EAM (force field) predicts that Ti3Pb (space group P63/mmc, No. 194) has a volume of 22 Å³/atom.

revTPSS gives Ga_Se⁰ in a sheet of ordered GaSe0.5S0.5 (32-atom cell, from the pure elements) (remark: doubtful: it includes the strain energy of another functional's geometry) a formation energy of 3.4 eV.

DFT-PBEsol gives the (0001) surface of MoAlSi (space group P3212) (8.8 Å film) a mean distance to the nearest neighbour of 2.544 Å, a distance between the film's outermost nuclei of 6.706 Å and a shortest distance between two atoms of 2.488 Å.

DFT-PBEsol gives the (10-10) face of Ni2P (space group P-62m, No. 189) (20.1 Å film) a mean distance to the nearest neighbour of 2.218 Å, a distance between the film's outermost nuclei of 18.64 Å and a shortest distance between two atoms of 2.142 Å.